Compound & Symmetry & Case & Theory & Remark & Result \\
\hline
hydrogen-passivated Si(100)-2×1 surface with one hydrogen atom on each dimer atom & - & etch step Br2(g) → Br (held as an anion, near the surface but with no covalent bond to it) + Br (on a further Si and its neighbour Si), with the surface's Si-Si parted (the first reaction of Br2 near the Si-Si dimer bond of (*Si)2(*SiH)SiBr), 1.18 nm² cell & r²SCAN+rVV10 & - & change in the slab's outward dipole per simulation cell on going from the unreacted surface to the saddle point -0.58 e Å; Hirshfeld charge of the reacting Si in the TS 0.09 e; shift in the cell's outward dipole moment in the adsorbed-product state, referenced to the surface before the step -0.76 e Å \\
clean surface of Al$_2$O$_3$ in the amorphous phase & - & Cl atom (in Cl3Zr; bonded to Zr; one of 2 alike) of reacted ZrCl4 (split into Cl3Zr (on Al and O) and Cl (on Al)), coverage 0.90 per nm² & r²SCAN on r²SCAN+rVV10 geometries & one small patch, and a learned potential made the glass; other products may be lower & Cl Bader charge (ground state) -0.61 e; net Bader charge of the core-ionized chlorine atom, core-hole charge included 0.09 e; number of electrons gained by the adsorbate on core-hole formation from Bader analysis, which overestimates the charge transfer 0.17; range of initial-state Cl 2p3/2 core-level shifts among like atoms (max − min) 0.31 eV \\
amorphous Ga-Zn oxide (Ga:Zn = 1:2) & - & O atom (bonded to 4 Zn; 3.95 Å from the defect) at interstitial H (charge +1; as a hydroxyl; nearest metals Zn at 2.4 Å, Zn at 2.4 Å, Zn at 2.4 Å, Ga at 2.6 Å and Zn at 2.8 Å) & r²SCAN & such values missed their lab check; a learned potential made the glass; includes a lasting rearrangement of the glass & C_Q (e²qQ/h) of ¹⁷O 1.84 MHz; asymmetry parameter of the nuclear quadrupole interaction 0.21 \\
a-InGaZnO$_4$ cooled at a rate of 3 × 10¹² K/s & - & O atom (bonded to 2 In, 1 Ga and 1 Zn; 3.94 Å from the defect) at an O vacancy with one H 4.4 Å away (charge +1; as H on metal; the missing O was bonded to 2 Ga and 1 Zn; the metals nearest to the vacant site are Ga at 1.8 Å, Ga at 2.0 Å, Zn at 2.7 Å, Zn at 2.9 Å and Zn at 3.2 Å) & HSE06 on r²SCAN geometries & such values missed their lab check; a learned potential made the glass; the sign means little, as η is near 1 & C_Q (e²qQ/h) of ¹⁷O 2.57 MHz \\
gaseous As(OEt)2 & - & name: diethoxoarsenic & G0W0@ωB97X-D3(BJ)//ωB97X-D3(BJ) & not checked against measurements & vertical ionization energy from occupied level 13 (counted from the HOMO, degenerate levels as one) 14.5 eV; vertical ionization energy from occupied level 14 (counted from the HOMO, degenerate levels as one) 14.6 eV; vertical ionization energy from occupied level 15 (counted from the HOMO, degenerate levels as one) 15.9 eV; vertical ionization energy from occupied level 16 (counted from the HOMO, degenerate levels as one) 16.5 eV; vertical ionization energy from occupied level 17 (counted from the HOMO, degenerate levels as one) 16.6 eV; vertical ionization energy from occupied level 18 (counted from the HOMO, degenerate levels as one) 18.7 eV \\
wurtzite AlN doped with Si (6.25% of cation sites), charge-compensated by cation vacancies (2.08% of cation sites) & - & (0001) film at -2% biaxial strain, one quasi-random Al44Si3N48 cell, uniform polarization reversal through the layered hexagonal structure & HSE06 on r²SCAN+rVV10 geometries & - & theoretical band-gap energy (at the transition state) 4.71 eV \\
α-TeO2 & P41212 & Pd on Te's site & r²SCAN with HSE06 band edges & such peaks were too low in GaN & E$_{em}$ (radiative e⁻ capture, initial charge -1) 1.60 eV \\
SiO$_2$(101) (α-cristobalite, 4.9 single silanols/nm²) & - & band of the antisymmetric C-H stretch of CH3 bonded to N (the higher in wavenumber of 2 such; 2 modes per cell) at the reacting site after the step O-Mo(NMe2)3* → O-MoH(NMe2)2* + MeN=CH2 (earlier: Mo(NMe2)4 binds at O-H and loses NMe2 as HNMe2), 1.6 nm² cell & rev-vdW-DF2 & not checked against measurements; the product may have lower forms & infrared intensity per cell for polarization perpendicular to the surface 1.7 km/mol \\
amorphous-phase Ga$_2$O$_3$ & - & O atom (bonded to 3 Ga; 2.79 Å from the defect) (the lower in coupling of 2 such) at an O vacancy holding one H (charge +1; as H on metal; the missing O was bonded to 3 Ga; nearest metals Ga at 1.9 Å, Ga at 2.2 Å, Ga at 2.2 Å, Ga at 3.2 Å and Ga at 3.4 Å) & LAK on r²SCAN geometries & such values missed their lab check; a learned potential made the glass & C_Q (e²qQ/h) of ¹⁷O 4.36 MHz \\
free-standing (11-20) film of hexagonal La$_2$O$_3$, space group P-3m1, 8 cation layers thick & - & indexed on a 3.9 × 3.9 × 6.1 Å cell, with 2 H2O taken up on each face per 41 Å² cell & HSE06 on r²SCAN+rVV10 geometries & not checked against measurements; sensitive to the arrangement of H; the k-mesh can miss a band edge & electron affinity E$_{vac}$ − E$_C$ (bulk E$_C$, avg. of both faces) 0.16 eV \\
bare ZrN(100) & - & ordered monolayer of the carboxylic acid C9H18O2 (R-COOH → RCOO* + ½ H2, R = octyl), 4.77 molecules per nm², 1 per cell & r²SCAN+rVV10 on rev-vdW-DF2 geometries & this kind of calculation missed its lab check; such changes were mostly too negative & overlayer-induced change in work function ΔW 0.25 eV \\
gas-phase ligand exchange Cu(P(CH3)3)Cp + Al(CH3)3 → Cu(P(CH3)3)(CH3) + Al(CH3)2Cp & - & - & PW6B95-D3(BJ)//ωB97X-D3(BJ) & not checked against measurements & ΔH$_r$(T = 298 K) 57.8 kJ/mol \\
Ge(110), with one F on each top Ge atom & - & etch step (*Ge)GeF3 + *Ge-F → *Ge + *Ge + GeF4(g) (GeF4 leaving, with a neighbour's F; once the site has reacted with 2 F2), 1.36 nm² cell & r²SCAN+rVV10 & not checked against measurements; the atom is taken from another neighbour than the equation's & reaction energy (to the separated products, at the best site found) 0.48 eV \\
amorphous indium gallium zinc oxide with an atomic ratio of In:Ga:Zn = 2:3:1 & - & Ga atom (bonded to 4 O; to 5 O without the defect; 2.40 Å from the defect) at an O vacancy holding one H (charge +1; as H on metal; the missing O was bonded to 3 In and 1 Ga; nearest metals In at 2.3 Å, In at 2.4 Å, Ga at 2.4 Å, In at 2.5 Å and Ga at 2.8 Å) & r²SCAN & not checked against measurements; a learned potential made the glass; without the cell's charged background, about 0.2 eV higher per unit of positive charge; with the core hole its sign may differ & initial-state contribution to the Ga 1s binding energy shift from the average over Ga atoms in the defect-free film 0.28 eV; initial-state ΔBE(Ga 1s) vs. the same atom without the defect 0.36 eV \\
parallel bilayer of GaS in AbbA AbbA stacking & - & at -2% biaxial strain, sites lettered from the bottom, anions in capitals & r²SCAN+rVV10 & not checked against measurements & total energy relative to the AbbA BccB-stacked bilayer 57.92 meV per unit cell; vertical distance between the nearest atomic planes of adjacent layers 3.808 Å \\
reaction Ru(CH2CHCH2)2(cod)* → Ru(CH2CHCH2)(CH2CHCH)(cod)* + H* on Ru(0001) precovered with 10.1 H per nm² & - & 1.59 nm² cell, cod: 1,5-cyclooctadiene & r²SCAN+rVV10//rev-vdW-DF2 & the same calculation in rev-vdW-DF2 missed its lab check on clean surfaces' barriers; the search may have missed a lower arrangement of the layer; the barrier may be too low, as DFT didn't follow the whole path & forward barrier E$_a$,fwd, referenced to the adsorbed reactant 0.29 eV; change in transition-state energy from the clean surface, with both energies relative to the gas 0.32 eV \\